First-principles data

compound; symmetry; system; theory; remark; formation energy per atom [eV atom⁻¹]
Zr2MoSi2; P4/mbm; -; DFT-HSE06; -; -0.90
Ba3Mg3Au6ZnCd2; C2; -; SevenNet-l3i5 (machine-learned potential); -; -0.59
Sb2OSTe; C2/m; -; r2SCAN+D3(BJ); -; -0.64
Mo3S3SeTe2; Cm; sheet, 1L; r2SCAN+D3(BJ); -; -0.64
Ru2Co; P-3m1; -; optB88-vdW; doubtful: it includes the strain energy of another functional's geometry; 0.20
Ta3NbCr3; P-6m2; -; DFT-HSE06; -; 0.43
SrSn2Te3; C2/m; -; DFT-HSE06; doubtful: it includes the strain energy of another functional's geometry; -0.80
NbMo3Al4; I4mm; -; DFT-PBEsol; -; -0.20